Computed values

Q: What does r2SCAN give for Ni3RhAs8 (space group P2/m, #10)?
A: The field gradient Vzz (Rh) is 5.07 ×10²¹ V/m² and the field gradient's asymmetry (Rh) is 0.51.

Task: estimate the r2SCAN result for Ag5In2Sn (space group I4/mmm, #139).
Answer: field gradient Vzz (In) 4.49 ×10²¹ V/m², field gradient's asymmetry (In) 0.71, quadrupole coupling size (In) 83.7 MHz, highest NQR line (In) 13.4 MHz, field gradient Vzz (Sn) -7.85 ×10²¹ V/m² and field gradient's asymmetry (Sn) 0.00

Q: What does r2SCAN give for Pd5B (space group P21/c, #14)?
A: The field gradient Vzz (B) is -0.12 ×10²¹ V/m², the field gradient's asymmetry (B) is 0.79, the quadrupole coupling size (B) is 0.113 MHz and the highest NQR line (B) is 0.062 MHz.

Q: What does r2SCAN give for ScTi3Sn2N2 (space group P3m1, #156)?
A: The field gradient Vzz (Sc) is 1.38 ×10²¹ V/m², the field gradient's asymmetry (Sc) is 0.00, the quadrupole coupling size (Sc) is 7.32 MHz and the highest NQR line (Sc) is 1.57 MHz.